Q: What does PBEsol give for GeSiO4 (P-421m) (-2.4% biaxial strain in the (100) plane)?
A: The electron effective mass m* is 0.37 m₀.

Q: What does PBE give for Li2NaF3 (#139)?
A: The electron effective mass m* is 0.72 m₀.

As measured, unstrained GaP (zincblende, F-43m) has an electron mass of 0.35 m_e.
Task: estimate the PBEsol result for zinc-blende GaP (F-43m) (+2% biaxial strain in the (110) plane, other dimensions held).
Answer: electron effective mass m* 0.19 m₀

Task: estimate the r2SCAN result for Ti2ScKO6 (#25) (remark: doubtful).
Answer: electron effective mass m* 1.46 m₀